Calculated properties

Task: estimate the rev-vdW-DF2//r²SCAN+rVV10 result for the reaction Br(g) → Br(surface) on Br/Al(100) with 12.6 Br atoms nm⁻² adsorbed on the originally clean surface (1.27 nm² supercell) (remark: r2SCAN+rVV10 missed its lab check; a rebuilt layer, which a real surface needn't reach).
Answer: average reaction energy from zero to this coverage -3.02 eV

Task: estimate the rev-vdW-DF2//r²SCAN+rVV10 result for the reaction O(surface) + 2 HBr(g) → 2 Br(surface) + H2O(g) on originally adsorbate-free bixbyite Y2O3(111) following oxygen-to-bromine exchange (3.1 O removed per nm², 2 Br added per O removed) (1.94 nm² supercell) (remark: not checked against measurements; a rebuilt layer, which a real surface needn't reach).
Answer: average reaction energy from zero to this coverage -2.85 eV and mean energy of reaction for raising the coverage from 1.5 per nm² to this value -2.25 eV

Q: What does rev-vdW-DF2//r²SCAN+rVV10 give for the reaction HF(g) → HF(surface, split or whole) on SrO-terminated tetragonal SrTiO3 (001), originally clean, after adsorbing 14.9 HF per square nanometre (1.21 nm² supercell) (remark: not checked against measurements; a rebuilt layer, which a real surface needn't reach)?
A: The average reaction energy from zero to this coverage is -1.55 eV and the mean energy of reaction for raising the coverage from 9.9 per nm² to this value is -1.38 eV.

Task: estimate the rev-vdW-DF2//r²SCAN+rVV10 result for the reaction 1/2 O2(g) → O(surface) on O/Ir(100) with 3.4 O atoms nm⁻² adsorbed on the originally clean surface (1.18 nm² supercell) (remark: r2SCAN+rVV10 missed its lab check).
Answer: average reaction energy from zero to this coverage -2.11 eV and mean energy of reaction for raising the coverage from 0.9 per nm² to this value -2.13 eV

Task: estimate the RPBE//r²SCAN+rVV10 result for the reaction N(surface) + 3 HCl(g) → 3 Cl(surface) + NH3(g) on initially clean (100) surface of NbN after 5.2 N per nm² have each been replaced by 3 Cl (0.78 nm² supercell) (remark: not checked against measurements; a rebuilt layer, which a real surface needn't reach; the slab may be too thin).
Answer: average reaction energy from zero to this coverage -1.12 eV and mean energy of reaction for raising the coverage from 2.6 per nm² to this value -0.02 eV

Task: estimate the rev-vdW-DF2//r²SCAN+rVV10 result for the reaction F(g) → F(surface) on bare HfN(100) following fluorine adsorption, 2.5 × 10¹⁴ cm⁻² F added (0.81 nm² supercell) (remark: not checked against measurements).
Answer: average reaction energy from zero to this coverage -6.32 eV

Task: estimate the r²SCAN+rVV10 result for the reaction 1/2 F2(g) → F(surface) on F/Ag(100) with 24.1 F atoms nm⁻² adsorbed on the originally clean surface (1.33 nm² supercell) (remark: this method missed its lab check; a rebuilt layer, which a real surface needn't reach).
Answer: average reaction energy from zero to this coverage -2.64 eV and mean energy of reaction for raising the coverage from 18.1 per nm² to this value -2.58 eV

Task: estimate the HSE06//r²SCAN+rVV10 result for the reaction OH(surface) + HBr(g) → Br(surface) + H2O(g) on GaN(0001) having three Ga–OH and one Ga–H2O per four top-layer Ga atoms, with 2.9 Ga–OH per nm² then converted to Ga–Br (1.05 nm² supercell) (remark: not checked against measurements; a rebuilt layer, which a real surface needn't reach; the polar slab has an unscreened field; the starting surface has a lower form).
Answer: average reaction energy from zero to this coverage -0.72 eV and mean energy of reaction for raising the coverage from 1.0 per nm² to this value -0.73 eV